Calculated properties

- O5Y2Zn2 (space group P-3m1, trigonal): DFT (r2SCAN) density 5.64 g/cc, ΔE vs. competing phases 106 meV atom⁻¹, E_coh 5.59 eV/atom
- Co15Ni2Pd (space group P-62m): DFT (r2SCAN) mean atomic volume 11 Å³ per atom